Computed values

Task: estimate the r2SCAN on HSE06 geometries result for an Al–H defect pair (Al_Zr–H_i) in HZO (HfZrO4) (No. 7) (polar orthorhombic phase, Hf and Zr in alternate (001) planes, charge +1, spin 1/2, about C1 symmetry, nucleus: Zr with 7 O at 2.04 to 2.25 Å, 2.04 Å from the atom with the most spin) (remark: a lower, rearranged state exists; the isotropic part lacks core polarization; in a test radical the isotropic part was over 25% off the all-electron value).
Answer: ⁹¹Zr anisotropic hyperfine coupling constant b (A∥ = a + 2b) 0.60 MHz

Q: What does HSE give for a Mg-on-In substitution (MgIn) in AlInP2 (No. 115) (μ_i = μ_i(pure element) for every species) (remark: not checked against measurements)?
A: The E_form (E_F at midgap) is -0.34 eV, the energetically most favorable charge state, Fermi level halfway between VBM and CBM is -1 e, the formation energy at the VBM for charge state 0 is 0.59 eV and the formation energy at the VBM for charge state -1 is 0.79 eV.

Q: What does r2SCAN on r2SCAN+rVV10 geometries give for a C atom (bonded to H and 2 C, and to Ti of the surface; one of 4 alike) of intact adsorbed HfCp(NMe2)3 on TiSi2(001) (Strukturbericht C54, clean surface) (coverage 0.64 × 10¹⁴ cm⁻²) (remark: the thin slab distorts; the surface is metastable, as it has a lower form; partly dissociated, with a bond stretched by over 18%; at best metastable, as a reacted form is lower)?
A: The C Bader charge (ground state) is -0.21 e, the C Bader charge (core-hole state, incl. hole charge) is -1.29 e, the change in adsorbate Bader electron population from the ground state to the core-hole state (overestimates electron transfer) is 0.73 and the peak-to-peak variation of the initial-state carbon 1s shift among like atoms is 0.05 eV.

Q: What does r2SCAN+rVV10 give for polar orthorhombic (Pca21) HfO2 with Sc on 6.25% of the cation sites and W on 3.12% of the cation sites (stress-free, one quasi-random Hf29Sc2WO64 cell, uniform polarization reversal with oxygen crossing the cation planes, through Pbcm)?
A: The average displacement of the anions with respect to the cations is 0.692 Å and the path-averaged Z* per anion is -2.04 e.

Task: estimate the PBE0-D3(BJ)//ωB97X-D3(BJ) result for the pre-reaction complex of the gas-phase protolysis AlF3 + PH3 → Al(PH2)F2 + HF (in the singlet electronic state) (remark: not checked against measurements).
Answer: relative enthalpy ΔH at 298 K (isolated reactants taken as zero) -88.8 kJ mol⁻¹

Task: estimate the r²SCAN result for an O atom (bonded to 1 In, 1 Ga and 2 Zn; 3.39 Å from the defect) at an O vacancy holding two H (charge +2; as one H on metal and a hydroxyl; the missing O was bonded to 4 Zn; nearest metals Zn at 1.9 Å, Zn at 1.9 Å, Zn at 2.0 Å, Zn at 2.0 Å and Ga at 3.6 Å) in amorphous oxide with a metal composition of In:Ga:Zn = 5:1:6 (remark: not checked against measurements; a learned potential made the glass; without the cell's charged background, about 0.2 eV higher per unit of positive charge; with the core hole its sign may differ).
Answer: initial-state O 1s binding energy relative to the average for oxygen in the defect-free film -0.10 eV and initial-state chemical shift of the O 1s XPS binding energy from the same atom's defect-free value 0.03 eV

Q: What does ωB97M-V/SMD//B3LYP-D4 give for the third transition state in the aqueous cleavage of the Si-O bond of Si(OH)3-OH by H3PO4 (6 further explicit waters, etchant at 1 mol/L, associative path; at this point: Si-O breaks)?
A: The Wiberg bond order (WBO) of the silicon–oxygen bond to the leaving group is 0.24, the net atomic charge of the silicon centre from intrinsic atomic orbitals is 1.90 e and the leaving-oxygen IAO charge is -0.75 e.

Task: estimate the HSE06 on r2SCAN+rVV10 geometries result for I-doped 2H-WS2 (P63/mmc, 6.25% of S sites substituted, 2.3×10²¹ cm⁻³) (layered bulk, neutral dopants in a periodic supercell, undoped r2SCAN+rVV10 lattice parameters, without SOC) (remark: not checked against measurements; its carriers are neither clearly free nor bound; the conduction band edge is ill-defined).
Answer: dopant-induced shift of the lowest CBM sublevel -0.678 eV, spectral weight of the lowest CBM-derived level 26 %, shift of the second-lowest split CBM level upon doping -0.232 eV and spectral weight of the second-lowest sublevel of the split CBM 53 %

Task: estimate the LAK on r2SCAN geometries result for an O atom (bonded to 3 In and 1 Ga; to 2 In and 1 Ga without the defect; 3.79 Å from the defect) at an O vacancy holding one H (charge +1; as H on metal; the missing O was bonded to 3 In and 1 Ga; nearest metals In at 2.1 Å, Ga at 2.2 Å, In at 2.2 Å, In at 2.5 Å and In at 3.4 Å) in a-InGaO (In:Ga = 3:1) (remark: such values missed their lab check; a learned potential made the glass; the sign means little, as η is near 1).
Answer: NQCC C_Q for ¹⁷O -3.17 MHz

Q: What does r2SCAN+rVV10 give for Zr(NEtMe)4 adsorbed on fluorinated rutile SnO2(110), with 4.7 terminal F and 4.7 bridging F per nm² (associative (non-dissociative) adsorption at 0.58 nm⁻²) (remark: a lower structure may have been missed; at best metastable, as a reacted form is lower in r2SCAN+rVV10)?
A: The d_min(Zr_ads-F_surf) is 2.17 Å, the largest adsorption-induced change in Zr-N bond length is 0.304 Å, the largest adsorption-induced change in C-N bond length is 0.016 Å and the largest adsorption-induced change in C-H bond length is -0.015 Å.

Q: What does harmonic transition-state theory on rev-vdW-DF2 give for the reaction Mo(C6H6)* → Mo* + C6H6* on Mo/Si-terminated tetragonal MoSi2(110) (remark: this method missed its lab check on barriers)?
A: The 200 °C forward rate constant, log10(k/s⁻¹) is -7.6, the 300 °C forward rate constant, log10(k/s⁻¹) is -3.9, the 400 °C forward rate constant, log10(k/s⁻¹) is -1.3 and the base-10 logarithm of the per-site reverse rate constant in s⁻¹ at 300 °C and unit coverages is 10.3.

Task: estimate the PBEsol ΔSCF on r2SCAN+rVV10 geometries result for a C atom (bonded to 3 H and C; one of 2 alike) of intact adsorbed acetylacetone (enol) on adsorbate-free (100) surface of Si0.5Ge0.5 with p(2×2)-ordered tilted dimers (coverage 0.82 × 10¹⁴ cm⁻²) (remark: one random arrangement of the alloy).
Answer: C 1s BE (vs. E_vac of the adsorbate-free surface, one-point calibration to experiment) 289.58 eV